Formula; Symmetry; Method; Young's modulus [GPa]
Li4Hg29Mn2Se32; Cmm2; r²SCAN+rVV10; 33